Calculated properties

an extra O atom in amorphous W2C, in one cell, at the most stable site, with nearby atoms W 2.08, W 2.14, W 2.14, W 2.15 Å away, without zero-point energy by RPBE on rescaled r2SCAN geometries (remark: not checked against measurements; a learned potential made the glass) -> solution energy E_sol at the lowest-energy site (per atom, referenced to triplet O2 gas) -1.89 eV
one additional Cl atom incorporated in an amorphous Ti35Al15N50 matrix, mean over cells, without zero-point energy by PBEsol on rescaled r2SCAN geometries (remark: not checked against measurements; the glass itself settled at a site, which makes this unsure; a cell of the glass isn't fully settled; a most stable site has a host atom moved to another place, and a lower one may have been missed; a site's energy may be too low, if the glass itself settled; a learned potential made the glass) -> incorporation energy per atom at the most stable site (Cl2 gas reference) -1.97 eV
one additional Ar atom incorporated in an amorphous W2N matrix, in one cell, at the most stable site, with nearby atoms N 2.49, W 2.51, N 2.59, N 2.75, N 2.85, N 2.87, W 2.94, W 3.10, W 3.12, W 3.14 Å away, without zero-point energy by PBEsol on rescaled r2SCAN geometries (remark: not checked against measurements; a cell of the glass isn't fully settled; a most stable site has a host atom moved to another place, and a lower one may have been missed; a learned potential made the glass) -> lowest solution energy per atom vs. Ar gas 4.07 eV
one additional B atom incorporated in an amorphous Ru50Ta50 matrix, mean over cells, without zero-point energy by r2SCAN meta-GGA (remark: not checked against measurements; a learned potential made the glass) -> dissolution energy at the most stable site, per atom, with α-rhombohedral B as reference -1.30 eV
one additional O atom incorporated in an amorphous Mo36Si18N46 matrix, in one cell, at the most stable site, with nearby atoms Si 1.67, Mo 2.14, Mo 2.16, Mo 2.46 Å away, without zero-point energy by RPBE on rescaled r2SCAN geometries (remark: not checked against measurements; a most stable site has a host atom moved to another place, and a lower one may have been missed; a learned potential made the glass) -> solution energy E_sol at the lowest-energy site (per atom, referenced to triplet O2 gas) -3.02 eV